Relaxed structures from a DFT study of interstitial H near the interface of amorphous Al2O3 on monolayer MoS2

They can include metastable forms and reference structures, such as a clean host or a free molecule. Learned potentials proposed many of the starting structures, and made any amorphous part.

A periodic cell (Al120H17Mo32O188S64, charge -1), relaxed in HSE06+D3(BJ):
421
Lattice="12.6898 10.9897 0 -12.6898 10.9897 0 0 0 19.6064" pbc="T T T"
H -6.403 16.169 0.367
S -7.316 15.598 1.239
S 0.425 7.228 1.548
S 3.582 7.227 1.526
S 6.811 7.274 1.528
S -4.34 9.978 1.545
S 5.203 9.988 1.544
S -5.939 12.714 1.519
S -2.738 12.735 1.538
S -4.282 15.499 1.511
S -1.13 15.487 1.544
S 0.444 18.231 1.547
S -2.725 18.252 1.542
S -4.33 4.488 1.563
S -1.145 4.49 1.574
S 2.044 4.452 1.63
S -5.922 7.228 1.56
S -2.756 7.241 1.557
S -10.657 9.985 1.584
S -7.507 9.979 1.555
S -1.191 9.98 1.564
S 2.025 9.977 1.566
S 8.377 9.997 1.56
S 11.515 9.995 1.588
S 0.411 12.747 1.615
S 3.609 12.735 1.558
S 6.78 12.735 1.561
S 9.955 12.738 1.581
S -9.095 12.785 1.6
S 2.014 15.474 1.582
S 5.187 15.473 1.562
S 3.611 18.212 1.557
S 0.416 1.767 1.657
Mo 5.216 6.305 3.006
Mo -5.916 14.6 2.994
Mo -2.745 3.589 3.11
Mo -4.336 6.319 3.096
Mo -1.164 6.333 3.092
Mo 2.007 6.32 3.095
Mo -9.072 9.046 3.099
Mo -5.919 9.066 3.092
Mo -2.76 9.074 3.1
Mo 0.408 9.063 3.083
Mo 3.624 9.05 3.072
Mo 6.789 9.08 3.088
Mo 9.947 9.073 3.112
Mo -10.667 11.812 3.13
Mo -7.519 11.809 3.091
Mo -4.34 11.824 3.061
Mo -1.173 11.809 3.1
Mo 2.023 11.819 3.094
Mo 5.19 11.813 3.091
Mo 8.359 11.818 3.104
Mo 11.522 11.812 3.136
Mo -2.728 14.577 3.072
Mo 0.428 14.581 3.124
Mo 3.604 14.558 3.106
Mo 6.772 14.563 3.103
Mo -4.309 17.319 3.062
Mo -1.147 17.319 3.077
Mo 2.022 17.311 3.097
Mo 5.187 17.298 3.103
Mo 0.419 20.049 3.097
Mo 0.413 3.601 3.166
Mo 3.556 3.539 3.252
S -4.336 4.494 4.644
S -1.184 4.537 4.649
S -5.917 7.238 4.635
S -2.75 7.246 4.63
S 0.427 7.246 4.628
S 3.632 7.213 4.594
S 6.769 7.217 4.591
S -10.676 9.948 4.608
S -7.495 9.982 4.633
S -4.344 10.008 4.624
S -1.166 9.981 4.633
S 2.019 9.956 4.583
S 5.191 9.974 4.623
S 8.358 9.985 4.647
S -2.764 12.746 4.602
S 0.424 12.727 4.639
S 3.608 12.718 4.627
S 6.768 12.729 4.639
S 9.933 12.746 4.644
S -5.921 12.769 4.581
S -7.47 15.492 4.583
S -4.347 15.476 4.583
S -1.17 15.51 4.618
S 2.023 15.489 4.649
S 5.188 15.47 4.644
S -2.738 18.218 4.622
S 0.43 18.22 4.631
S 3.607 18.214 4.643
S 0.425 1.741 4.675
S 1.981 4.538 4.704
S -9.078 12.67 4.684
S -1.154 20.961 4.655
H -10.674 10.628 6.594
H 1.992 10.665 6.605
H -4.33 6.974 6.78
H -4.348 17.927 6.771
H -3.808 12.637 6.95
H 9.049 12.845 7.029
O -1.29 3.487 7.339
H -9.485 13.285 7.343
H 3.208 13.284 7.335
O -1.283 14.454 7.296
O 2.241 2.601 7.393
O 2.252 13.606 7.381
O -10.43 10.867 7.498
O 2.243 10.907 7.506
O -1.025 6.554 7.709
O -4.152 6.889 7.725
O -2.121 9.13 7.705
O -1.027 17.479 7.729
O -4.17 17.846 7.715
O -2.124 20.063 7.68
O -0.377 11.625 7.824
O -3.335 12.542 7.776
O -7.967 13.013 7.805
O 4.736 13.035 7.796
O -0.352 0.608 7.855
O 0.75 8.877 7.888
O 9.457 12.592 7.857
O 0.739 19.836 7.887
Al -1.57 12.96 8.047
O -6.057 15.539 8.03
O 6.672 15.555 8.014
O 3.857 4.776 8.116
Al -0.672 4.861 8.132
O 1.082 5.322 8.086
O 3.904 15.799 8.072
O 1.093 16.298 8.063
Al -1.448 2.003 8.163
Al -2.438 7.53 8.204
Al -0.679 9.868 8.247
Al -0.652 15.779 8.169
Al -2.442 18.466 8.192
Al -0.698 20.824 8.238
Al 1.325 1.283 8.254
Al 0.768 7.121 8.31
O 2.728 7.567 8.338
Al 1.289 12.32 8.262
Al 0.746 18.083 8.311
O 2.734 18.542 8.326
O -8.115 9.891 8.431
O 4.553 9.9 8.43
Al -7.438 14.579 8.416
Al 5.285 14.6 8.403
Al 2.272 15.066 8.425
Al 2.215 4.04 8.477
Al -10.204 9.339 8.486
Al 2.495 9.368 8.485
Al -5.547 6.078 8.617
O -7.052 7.14 8.593
O 5.611 7.131 8.587
Al -5.573 17.053 8.611
Al -7.512 11.589 8.71
Al 5.183 11.601 8.69
Al 3.958 6.403 8.77
Al 3.984 17.412 8.768
O 6.849 12.064 9.13
O 0.485 2.732 9.235
O -5.848 12.065 9.159
O 0.51 13.746 9.243
Al -7.163 8.73 9.377
Al 5.509 8.723 9.366
Al -4.104 12.402 9.41
Al 8.576 12.382 9.407
O -10.35 12.067 9.693
O 2.303 12.096 9.706
O -1.981 12.905 9.789
O -1.855 1.911 9.918
O -1.109 4.795 9.862
O -2.571 7.194 9.906
O -1.099 15.693 9.89
O -2.574 18.127 9.893
O 0.232 7.297 10.011
O -0.638 9.941 10.04
O 0.224 18.248 10.019
O -0.668 20.872 10.024
O 2.712 14.791 10.109
O 2.638 3.74 10.16
O 6.867 9.35 10.239
O -3.362 10.981 10.171
O 9.363 10.998 10.165
O -7.428 14.366 10.209
O 5.301 14.401 10.199
O -5.075 6.187 10.321
O -5.81 9.335 10.266
O -10.541 9.623 10.25
O 2.151 9.658 10.251
O -5.101 17.173 10.313
O 3.713 6.143 10.528
O -7.83 11.512 10.518
O 4.858 11.556 10.487
O 3.741 17.16 10.527
Al 1.702 13.481 10.634
O -4.658 13.555 10.649
O 8.045 13.552 10.636
Al 1.625 2.377 10.664
Al -0.889 3.225 10.67
Al -0.86 14.046 10.673
Al -1.158 17.278 10.734
Al -1.153 6.365 10.752
Al -1.598 11.254 10.782
Al 11.204 11.259 10.81
Al 6.231 12.915 10.848
O -8.053 8.577 10.888
O 4.634 8.567 10.885
Al 0.577 8.823 10.911
Al 3.137 11.14 10.936
Al -6.464 12.902 10.86
Al 0.561 19.792 10.909
Al -9.564 11.105 10.955
Al 4.006 4.432 11.111
Al -4.474 10.07 11.121
Al 8.227 10.074 11.077
Al 4.048 15.463 11.113
Al -3.733 7.127 11.326
Al -3.737 18.086 11.305
O 0.1 0.956 11.396
O -0.167 12.18 11.376
Al 3.425 7.538 11.63
Al 3.418 18.551 11.633
Al 5.634 9.95 11.731
Al -7.067 9.956 11.739
O 0.513 3.246 11.842
Al -5.823 5.6 11.79
O 9.174 8.796 11.807
O 0.584 14.299 11.822
Al -5.845 16.587 11.786
O -3.511 8.81 11.853
O -2.109 3.503 12.027
O -5.633 11.16 12.004
O 7.067 11.156 11.982
O -2.091 14.417 12.041
O -2.437 6.199 12.1
O 1.767 7.913 12.125
O 2.587 12.667 12.118
Al -3.828 14.098 12.069
Al 8.864 14.099 12.063
O -2.458 17.133 12.081
O 1.753 18.894 12.131
O -0.112 5.686 12.246
O -10.084 12.641 12.152
O 5.326 4.959 12.293
O -0.623 8.416 12.321
O 5.345 15.963 12.302
O -0.127 16.686 12.265
O -0.633 19.413 12.338
O -8.789 10.332 12.431
O 3.918 10.369 12.401
O -2.093 10.811 12.498
O 10.625 10.816 12.496
O 2.885 4.366 12.637
O -6.81 13.263 12.62
O 5.895 13.265 12.608
O 2.904 15.376 12.63
O -4.96 4.301 12.672
O -4.925 6.778 12.745
O 7.76 6.775 12.732
O -4.969 15.292 12.669
Al 0.745 1.544 12.915
Al 0.707 12.603 12.864
Al -2.121 9.11 13.047
Al -2.152 20.091 12.996
Al 1.014 4.426 13.097
Al -1.724 4.913 13.084
Al 0.469 7.152 13.12
Al 1.023 15.446 13.101
Al -1.722 15.86 13.067
Al 0.448 18.153 13.133
O -6.474 9.023 13.171
O 6.216 9.017 13.158
O -3.875 12.782 13.205
O 8.839 12.779 13.194
O 4.019 7.128 13.306
O 4.014 18.131 13.311
Al -5.604 12.233 13.612
Al 7.102 12.229 13.597
Al -9.485 13.691 13.618
Al 3.196 13.701 13.608
O 1.372 11.04 13.675
Al -2.368 12.044 13.691
Al 10.332 12.028 13.708
Al -6.597 14.793 13.68
Al 6.102 14.792 13.68
Al 3.113 10.831 13.83
O -11.283 11.024 13.782
Al -9.548 10.832 13.872
Al 3.404 5.585 13.997
Al 3.407 16.588 14
O -0.686 1.549 14.089
O 1.481 2.854 14.138
Al -4.555 5.702 14.097
O 1.573 5.876 14.123
Al -7.774 8.413 14.149
Al 4.918 8.406 14.137
O -0.691 12.542 14.082
O 1.478 13.855 14.127
Al -4.547 16.679 14.075
O 1.573 16.877 14.134
O -0.493 4.343 14.306
O -3.031 4.772 14.298
O -0.491 15.329 14.307
O -3.032 15.733 14.287
O 9.471 8.654 14.437
O 4.346 3.875 14.476
O -3.227 8.635 14.465
O 4.351 14.856 14.471
O -0.59 7.139 14.646
O 3.713 12.276 14.631
Al -5.197 9.143 14.741
Al 7.505 9.138 14.73
O -8.947 12.284 14.657
O -0.601 18.135 14.671
O -5.739 10.9 14.791
O 6.964 10.895 14.772
O -5.812 13.598 14.812
O 6.892 13.591 14.802
O -6.108 16.227 14.782
O 6.58 16.221 14.793
O -9.014 9.509 14.928
O 3.659 9.506 14.881
O -0.986 9.747 14.856
O -0.974 20.749 14.94
Al 0.254 10.954 15.027
Al -12.413 10.939 15.108
O -2.902 11.42 15.199
O 9.782 11.421 15.211
Al -0.089 2.826 15.387
Al -0.09 13.814 15.381
O -6.653 8.241 15.475
O 6.036 8.247 15.465
Al 0.064 5.639 15.656
O -4.197 6.54 15.704
Al -2.546 7.123 15.742
Al 0.06 16.623 15.663
O -4.184 17.532 15.673
Al -2.526 18.103 15.725
O 3.661 5.862 15.786
O 3.66 16.844 15.791
Al -2.765 4.34 16.026
Al -0.139 8.378 15.951
Al -2.654 9.794 15.999
Al 10.048 9.791 16.006
Al -2.767 15.322 16.018
Al -0.143 19.364 15.994
O 1.167 9.619 16.08
O -1.877 2.812 16.231
Al 4.431 4.329 16.239
O 0.522 12.263 16.218
O -1.875 13.797 16.229
Al 4.436 15.31 16.233
O 1.174 20.594 16.159
O 0.521 1.289 16.258
O -1.669 5.669 16.386
O -4.436 9.622 16.407
O 8.257 9.613 16.397
Al -8.595 12.422 16.405
Al 4.091 12.412 16.375
O -1.67 16.643 16.386
O 0.69 4.115 16.473
Al -9.796 9.527 16.503
Al 2.883 9.522 16.458
O 0.688 15.094 16.472
Al -5.577 5.49 16.572
O 0.978 7.005 16.59
Al -5.612 11.007 16.627
Al 7.083 11 16.611
Al -5.655 13.736 16.571
Al 7.036 13.728 16.563
Al -5.572 16.49 16.551
O 0.973 17.977 16.609
O -1.775 8.351 16.736
Al -2.826 12.373 16.669
Al 9.861 12.376 16.677
O 3.371 3.009 16.809
O -4.338 4.114 16.764
O 5.745 12.288 16.841
O 3.372 13.987 16.793
O -4.34 15.112 16.762
O -1.795 19.321 16.756
O -6.94 12.301 16.871
O -6.766 15.076 17.031
O 5.923 15.06 17.029
Al 2.651 6.617 17.073
O -4.517 12.423 17.124
O 8.167 12.416 17.126
Al 2.651 17.595 17.085
Al -7.104 8.064 17.163
Al 5.588 8.071 17.152
O -9.672 11.191 17.195
O 3.017 11.176 17.163
O -9.038 8.128 17.293
O 3.652 8.141 17.267
O -2.108 10.971 17.456
O 10.574 10.976 17.474
Al 1.989 3.826 17.61
O -6.353 6.637 17.638
O 6.345 6.644 17.63
Al 1.375 11.77 17.647
Al 1.991 14.798 17.596
O -6.728 9.768 17.675
O 5.972 9.769 17.67
Al -11.311 11.794 17.69
H -1.34 10.818 18.033
H 11.343 10.834 18.051
O 2.656 5.294 18.165
O 2.653 16.263 18.168
H -7.172 10.17 18.426
H 5.504 10.182 18.399
O 1.55 13.336 18.535
O 1.548 2.375 18.561
O -12.336 10.798 18.632
O 0.361 10.764 18.59
H 0.655 10.193 19.297
H 0.647 21.192 19.318
H 1.068 2.383 19.407
H 1.042 13.337 19.364
